First-principles data

* amorphous SiO$_2$ with 4.1 OH/nm², reaction C6H12BO3* + H* → C6H13BO3 at a full inhibitor layer of pinacolborane (bound by HBpin + H* → BC6H12O2* + H2; 2.8 per nm²), 1.45 nm² of surface per supercell: transition-state theory on HSE06-D3(BJ)//r²SCAN+rVV10 (remark: r2SCAN+rVV10 missed its lab check on layers' densities and losses; one patch of a glass that a learned potential made; the reference surface relaxed to a lower form; the slab has a lower form) E$_a$(forward, 250 °C) in the Arrhenius rate law 1.75 eV, log10 of the forward rate coefficient in s⁻¹ at 250 °C -4.4, log10(k_−1/s⁻¹) for the reverse step at 250 °C 9.1, Arrhenius desorption energy E$_{des}$ of the gaseous product, T = 250 °C 0.58 eV, log10 k$_{des}$ (k$_{des}$ in s⁻¹) for the gaseous product at 250 °C 11.4
* amorphous Al2O3 with 7.2 OH per nm², reaction C2F3O2* + H* → CF3COOH at a full inhibitor layer of CF3COOH (bound by CF3COOH + OH* → C2O2F3* + H2O; 3.6 per nm²), 1.11 nm² cell: transition-state theory on rev-vdW-DF2//r²SCAN+rVV10 (remark: r2SCAN+rVV10 missed its lab check on layers' densities and losses; one patch of a glass that a learned potential made; the slab has a lower form) E$_a$(forward, 250 °C) in the Arrhenius rate law 0.71 eV, log10 of the forward rate coefficient in s⁻¹ at 250 °C 6.3, log10(k_−1/s⁻¹) for the reverse step at 250 °C 12.5, Arrhenius desorption energy E$_{des}$ of the gaseous product, T = 250 °C 0.66 eV, log10 k$_{des}$ (k$_{des}$ in s⁻¹) for the gaseous product at 250 °C 11.1
* amorphous HfO$_2$ with 6.7 OH/nm², reaction C6H12BO3* + H* → C6H13BO3 at a full inhibitor layer of pinacolborane (bound by HBpin + H* → BC6H12O2* + H2; 3.3 per nm²), 1.19 nm² of surface per supercell: transition-state theory on optB88-vdW//r²SCAN+rVV10 (remark: r2SCAN+rVV10 missed its lab check on layers' densities and losses; one patch of a glass that a learned potential made) E$_a$(forward, 250 °C) in the Arrhenius rate law 1.14 eV, log10 of the forward rate coefficient in s⁻¹ at 250 °C 1.9, log10(k_−1/s⁻¹) for the reverse step at 250 °C 9.5, Arrhenius desorption energy E$_{des}$ of the gaseous product, T = 250 °C 1.52 eV, log10 k$_{des}$ (k$_{des}$ in s⁻¹) for the gaseous product at 250 °C 4.0
* clean (110) surface of molybdenum, reaction C2F3O* → CF3* + CO* at a full inhibitor layer of CF3COOH (bound by CF3COOH → C2OF3* + O* + ½ H2; 3.9 per nm²), 1.54 nm² of surface per supercell: transition-state theory on r²SCAN+rVV10 (remark: this method missed its lab check on layers' densities and losses) E$_a$(forward, 250 °C) in the Arrhenius rate law 1.86 eV, base-10 logarithm of the forward frequency factor in s⁻¹ at 250 °C 13.1, log10 of the forward rate coefficient in s⁻¹ at 250 °C -4.8, log10 of the forward turnover frequency in s⁻¹ at 250 °C, neglecting the reverse reaction -4.8
* amorphous Si$_3$N$_4$ film surface with NH$_2$ and NH site densities of 4.3 and 4.3 nm⁻², respectively, reaction C5H7O2* + H* → Hacac at a full inhibitor layer of acetylacetone (enol) (bound by Hacac + NH2* → C5H7O2* + NH3; 3.4 per nm²), 1.16 nm² of surface per supercell: transition-state theory on rev-vdW-DF2//r²SCAN+rVV10 (remark: r2SCAN+rVV10 missed its lab check on layers' densities and losses; a higher saddle may lie on the way; from a constrained structure, not a true saddle; its edge-sharing tetrahedra may be unusually reactive; one patch of a glass that a learned potential made; the slab has a lower form; with estimated vibrations) E$_a$(forward, 250 °C) in the Arrhenius rate law 3.71 eV, log10 of the forward rate coefficient in s⁻¹ at 250 °C -22.3